crystal  symmetry  functional  shear modulus [GPa]  Young's modulus [GPa]
Zr3Te  I-4, No. 82  r2SCAN meta-GGA  43  114
SrNbO3  Cmcm, No. 63  r2SCAN meta-GGA  81  208
VMo  Pm-3m, No. 221  GGA-PBEsol  75  204
AuTaS3  Cmcm  r2SCAN meta-GGA  49  126